Calculated properties

Cu3 Eu2 Ga4 Zn1 [Cm]
functional: PET-OMat-S (machine-learned potential)
volume per atom: 19 Å^3/atom

Al2 Fe1 Mn1 [Fm-3m], (110) surface plane, 6.1 Å film
functional: HSE06
mean density of states in a window of roughly ±0.2 eV centred on E_F: 0.319 states/eV per atom
spin polarisation near the Fermi level: 3.42 %
largest on-site spin moment: 3.810 Bohr magnetons